Simulation summary

We ran LAK on inverse Heusler Mn2CoSi and found that its electronic DOS in a window of about ±0.4 eV centered on the Fermi energy is 0.717 states/eV per atom and its largest single-site spin moment (m_max) is 3.358 μB.

We ran DFT-PBEsol on neutral Si on the Ir site in Hf2IrPtSi2 (space group Pmc2_1, #26) (24-atom cell) and found that its electronic DOS in a window of about ±0.4 eV centered on the Fermi energy is 0.388 states/eV per atom.